1. hafnium selenide HfSe5 (space group No. 63): HSE06 calculated bandgap energy 0.00 eV
2. potassium sodium chloride K2NaCl3 (space group No. 164): r²SCAN+rVV10 mass per unit volume 2.12 g cm⁻³, E_hull (compound itself excluded from the hull) 17 meV/atom, cohesive energy E_c 3.37 eV atom⁻¹
3. titanium tantalum carbide TiTaC2 (space group No. 166): r²SCAN bulk modulus B 298 GPa
4. calcium chromium carbide CaCr4C4 (space group No. 87), (110) slab: r²SCAN vacuum work function 2.07 eV
5. Cu2ZnSiTeSe3 (space group No. 1): r²SCAN calculated bandgap energy 1.02 eV
6. bismuth indium telluride BiIn3Te2 (space group No. 139): HSE06 with spin-orbit coupling SOC-induced band gap narrowing (HSE06) 0.00 eV, energy gap E_g from HSE06 neglecting spin-orbit interaction 0.00 eV
7. Pt-Be-Al compound PtBe4Al (space group No. 216): the RPA on formation and cohesion (on r²SCAN's orbitals) E_coh (RPA) 4.04 eV atom⁻¹, ACFDT-RPA formation energy -0.444 eV atom⁻¹
8. spinel ZnIn2O4 (space group Fd-3m), (311) surface: r²SCAN (remark: may be polar) surface energy 1.34 J/m^2
9. cadmium gallium sulfide Cd3Ga2S6 (space group No. 146): r²SCAN+rVV10 mass per unit volume 4.21 g cm⁻³, E_hull (compound itself excluded from the hull) 55 meV/atom, cohesive energy E_c 3.36 eV atom⁻¹
10. Nb-Zn-Al compound NbZn2Al (space group No. 123): r²SCAN ΔE_f -0.33 eV atom⁻¹
11. PbAl2Sb2O7 (space group No. 155): AFQMC on cohesion (against r²SCAN) auxiliary-field quantum Monte Carlo correction to the cohesive energy 0.03 eV atom⁻¹
12. MgBeSi2N4 (space group No. 82): r²SCAN volume per atom 9.4 Å^3/atom
13. strontium nickel hydride SrNiH3 (space group No. 221): r²SCAN mass per unit volume 5.08 g cm⁻³, E_hull (compound itself excluded from the hull) 28 meV/atom, cohesive energy E_c 3.15 eV atom⁻¹, density of states at the Fermi level 0.18 per eV per atom
14. lanthanum nickel phosphide LaNi2P2 (space group No. 139): anisotropic Eliashberg theory in PBEsol superconducting transition temperature from anisotropic Eliashberg theory 0.2 K
15. (111) Ba4OF6 surface (space group No. 137): r²SCAN surface energy 0.49 J/m^2
16. CaFe2Si2 (space group I4/mmm): r²SCAN net magnetic moment μ 0.00 Bohr magnetons per atom